Ba₃Ge₂In₂ (space group Immm) was studied in MS-B86bl, where its DOS near EF (about ±0.2 eV) equals 0.392 states/eV per atom.
Within DFT (PBEsol), AgCu (space group P4/mmm) is found to have a DOS near EF (about ±0.2 eV) of 0.285 states/eV per atom.
Ni₃Sn (space group I4/mmm) was studied in HSE06 hybrid DFT, where its DOS near EF (about ±0.2 eV) equals 0.353 states/eV per atom and its mean magnitude of the group velocity on the Fermi surface equals 7.089 10⁵ m/s.
Within rMS-RPBEl, the (110) surface of MgZrPtPd (space group F-43m) (6.9 Å film) (remark: doubtful) is found to have a DOS near EF (about ±0.2 eV) of 0.671 states/eV per atom.
A (101)-oriented surface of GaGeNb₄ (space group P4/mcc) (t_film = 8.0 Å) was studied in r2SCAN meta-GGA, where its DOS near EF (about ±0.2 eV) equals 0.774 states/eV per atom.
Within SCAN+rVV10, Mg2RhSi (space group P63/mmc) is found to have a DOS near EF (about ±0.2 eV) of 0.222 states/eV per atom.
A slab cut parallel to the (0001) plane of calcium metal (Ca) (film thickness ~13 Å) was studied in r2SCAN meta-GGA, where its DOS near EF (about ±0.2 eV) equals 1.165 states/eV per atom.
Within DFT (PBEsol), the (100) surface of LaFe2AlO6 (space group Imm2) (5.6 Å film) is found to have a DOS near EF (about ±0.2 eV) of 0.467 states/eV per atom, a spin polarization near the Fermi level of -51.16 % and a largest local spin magnetic moment μ_spin of 2.549 μ_B.
Within DFT (PBEsol), a slab cut parallel to the (010) plane of Pt₂Ti (film thickness ~8 Å) is found to have a DOS near EF (about ±0.2 eV) of 1.114 states/eV per atom.
A (101)-oriented surface of CoCu₂Sc₃ (space group P4/mmm) (t_film = 9.0 Å) was studied in MS-B86bl, where its DOS near EF (about ±0.2 eV) equals 0.851 states/eV per atom, its spin polarization near the Fermi level equals 0.03 % and its largest local spin magnetic moment μ_spin equals 1.005 μ_B.
An ultrathin sheet of niobium(IV) fluoride (NbF₄) (space group I4/mmm) (1L nanosheet) was studied in DFT-LDA (remark: doubtful: the average over energy may be far from the value at the Fermi level itself, and can even change the other way), where its DOS near EF (about ±0.2 eV) equals 0.564 states/eV per atom.
A (101̄0)-oriented surface of AuBa₆Ni (space group P3̄1c) (t_film = 13.3 Å) was studied in MS1, where its DOS near EF (about ±0.2 eV) equals 0.874 states/eV per atom.
A (100)-oriented surface of Au₄GaSb₂Sn (space group I4/mmm) (t_film = 14.0 Å) was studied in DFT-LDA (remark: doubtful), where its DOS near EF (about ±0.2 eV) equals 0.482 states/eV per atom.
A (010)-oriented surface of Hf₂N₂TiZr (space group Amm2) (t_film = 11.2 Å) was studied in DFT-LDA, where its DOS near EF (about ±0.2 eV) equals 0.788 states/eV per atom.
Within DFT (PBEsol), a slab cut parallel to the (101̄0) plane of MgNY₃ (thickness ≈ 8 Å, indexed as {211} in the underlying cubic cell, Sc substituted for the outermost Y) is found to have a DOS near EF (about ±0.2 eV) of 1.024 states/eV per atom.
A (100)-oriented surface of Co₅Cr (space group C2/m) (t_film = 11.0 Å) was studied in DFT (PBEsol) (remark: doubtful), where its DOS near EF (about ±0.2 eV) equals 1.422 states/eV per atom, its spin polarization near the Fermi level equals -41.95 % and its largest local spin magnetic moment μ_spin equals 1.393 μ_B.
A (101̄1)-oriented surface of Fe₆Si₆Y (space group P6/mmm) (t_film = 7.4 Å) was studied in DFT (PBEsol), where its DOS near EF (about ±0.2 eV) equals 0.748 states/eV per atom, its spin polarization near the Fermi level equals -42.19 % and its largest local spin magnetic moment μ_spin equals 1.679 μ_B.
A (110)-oriented surface of CuMnZr₂ (space group P4/mmm) (t_film = 6.8 Å) was studied in HSE06 hybrid DFT, where its DOS near EF (about ±0.2 eV) equals 0.650 states/eV per atom.
A (100)-oriented surface of RuV₄W (space group Cmmm) (t_film = 10.5 Å) was studied in HSE06 hybrid DFT, where its DOS near EF (about ±0.2 eV) equals 0.649 states/eV per atom.
A (110)-oriented surface of Hf₃Mg₅ (space group P4/mmm) (t_film = 11.0 Å) was studied in MS0, where its DOS near EF (about ±0.2 eV) equals 0.730 states/eV per atom.
V5W4Cr (space group P4/mmm) was studied in DFT (PBEsol), where its DOS near EF (about ±0.2 eV) equals 0.835 states/eV per atom, its Voigt–Reuss–Hill shear modulus equals 61.12 GPa, its Young's modulus (Voigt–Reuss–Hill average) equals 169.9 GPa, its elastic modulus C11 equals 403.0 GPa, its elastic modulus C12 equals 183.9 GPa and its elastic modulus C13 equals 184.5 GPa.
The (110) surface of Hf8C2N3 (space group C2/m) (11.0 Å film) was studied in DFT (PBEsol), where its DOS near EF (about ±0.2 eV) equals 0.629 states/eV per atom.
A (001)-oriented surface of Mo₆Nb₅Ti (space group Immm) (t_film = 6.8 Å) was studied in DFT (PBEsol), where its DOS near EF (about ±0.2 eV) equals 1.179 states/eV per atom.
A sheet of HfTaS3Se (space group Pm) (2 layers) was studied in HSE06+D3(BJ), where its DOS near EF (about ±0.2 eV) equals 0.311 states/eV per atom.